DFT results

Calculations on an O vacancy with added NH near the a-Al2O3/a-InGaZnO4 interface (depth in a-InGaZnO4 = 0.2 Å, relative to interface 1) with TASK (remark: one site in one model; a metastable level in HSE06; includes a wider rearrangement of the stack; the same calculation in HSE06 missed its lab check) yield an E_t − E_v (+2/+1), a-InGaZnO4 of 1.26 eV. Calculations on oxygen vacancy near the a-SiO2/a-InGaZnO4 interface (model 2) (within a-SiO2, 5.7 Å beyond interface 1, first shell of 2 Si) with DFT (r2SCAN) (remark: one site in one model; the same calculation in HSE06 missed its lab check) yield an E_t − E_v (+2/0), a-InGaZnO4 of 0.78 eV. Calculations on defect complex of an oxygen vacancy and an added sulfur atom near the a-HfO2/a-InGaZnO4 heterointerface (depth in a-InGaZnO4 = 0.8 Å, relative to interface 1) with DFT (r2SCAN) (remark: one site in one model; a metastable level in HSE06; the glass itself may hold the carrier; includes a wider rearrangement of the stack; the same calculation in HSE06 missed its lab check) yield an E_t − E_v (+3/+2), a-InGaZnO4 of 0.78 eV and an E_t − E_v (+1/0), a-InGaZnO4 of 0.87 eV.